First-principles data

Formula; Space group; Case; Functional; Result
LiCa2Os3; #194; -; r2SCAN; volume per atom 18 Å³/atom
Na9Ti3AlAs8; #1; -; r2SCAN+rVV10; "shear modulus 10 GPa; Young modulus 28 GPa"
Zr3WN6(111) surface; #206; -; r2SCAN; surface formation energy 1.2 J/m²
Hf3ZnC2Bi; #12; -; r2SCAN; "theoretical density 11.63 g/cm^3; atomization energy per atom 6.21 eV per atom; D(E_F) 0.169 per eV per atom"
Cu4WO5; #82; -; r2SCAN+U+rVV10; bulk elastic modulus 35 GPa
CdZr3Se3S4; #148; -; HSE06; calculated smallest direct band-gap energy E_g,dir 1.86 eV
NaAgSnTe2; #129; -; r2SCAN+rVV10; "theoretical density 6.00 g/cm^3; energy above the convex hull of competing phases 14 meV per atom; atomization energy per atom 3.02 eV per atom"
niobium oxyphosphate; #29; -; r2SCAN; ΔE_f -2.7 eV per atom
CuMnTeO6; #102; -; r2SCAN+U; bulk elastic modulus 192 GPa
ZrTa2O7; #8; -; r2SCAN; "shear modulus 64 GPa; Young modulus 173 GPa"
Tl2Ti2O7; #227; -; r2SCAN+U; "shear modulus 45 GPa; Young modulus 124 GPa"
LaTh2Ru3; P2/c; -; r2SCAN; volume per atom 22 Å³/atom
Li2Mo3F20; #147; -; r2SCAN+U+rVV10; "calculated smallest direct band-gap energy E_g,dir 3.58 eV; calculated band-gap energy (incl. SOC) 3.54 eV"
BaZnSe2; #62; -; r2SCAN+rVV10; total magnetic moment per atom 0.0 Bohr magnetons per atom
NaY2CuSe4(011) surface; #63; -; r2SCAN; surface formation energy 0.6 J/m²
C15 ScNi2; -; -; r2SCAN; "r.m.s. velocity on the Fermi surface 3.08 10⁵ m/s; plasma frequency along the a axis 3.40 eV; b-axis plasma frequency 3.40 eV; unscreened plasma frequency along c 3.40 eV"
LiSc6RhBr12; R-3; -; r2SCAN+rVV10; total magnetic moment per atom 0.0 Bohr magnetons per atom
manganese molybdate; #63; ion: H, by: interstitial, directions: 1; r2SCAN+U (on a learned potential's structures, which DFT didn't relax again where its forces were small, with any size correction from that potential's own relaxations); lowest energy barrier for long-range migration of interstitial H 0.08 eV
LaPt4Hg; #186; -; r2SCAN; total magnetic moment per atom 0.0 Bohr magnetons per atom
strontium aluminum niobate; #225; Sr-site Na; the study of a defect in DD-RSH-CAM (with r2SCAN's lattice and size correction); "donor level below the CBM (DD-RSH-CAM) 4.59 eV; E_A − E_VBM of the defect (DD-RSH-CAM) 1.28 eV; DD-RSH-CAM depth of the defect's deepest level from the nearer band edge 1.28 eV"
Zn4Mn3Ti3O16; #155; -; HSE06; ΔE_f -2.2 eV per atom
BaIrSi; #198; -; r2SCAN; minimum swap energy ΔE_swap over pairs of unlike atoms 1.35 eV
Sr2Bi2O5; #62; -; r2SCAN+rVV10; volume per atom 19 Å³/atom
CsAlTaSi2N5; #156; -; r2SCAN+rVV10; bulk elastic modulus 38 GPa